DFT results

Task: estimate the r²SCAN result for Sr2Cu2US5 (space group C2/m).
Answer: magnitude of the Cu quadrupole coupling constant 11.8 MHz and highest ν_NQR(Cu) 6.09 MHz